RPBE predicts that zirconium atom replacing rhodium at the Σ3 [1-10](112) symmetric tilt grain boundary in RhAl of CsCl type (solute concentration at the boundary of 1 atom/0.87 nm²) (remark: not checked against measurements) has a segregation energy from a substitutional site in bulk RhAl (negative if bound) (most stable site) of -1.20 eV. GGA-PBEsol gives the Ru_Al substitutional defect at the coincidence interface between RhAl(110) and O-terminated SiO2(0001) (α-quartz) (one solute per 1.25 nm² of interface, lattice-matched at 10:6 surface cells with a 0° twist, mismatch strain of 0.9% and -1.1% taken up by SiO2) (remark: not checked against measurements; an idealized interface, with no sites tried inside the SiO2; the partner has distorted) a segregation energy from a substitutional site in bulk RhAl (negative if bound) (most stable site) of -0.46 eV.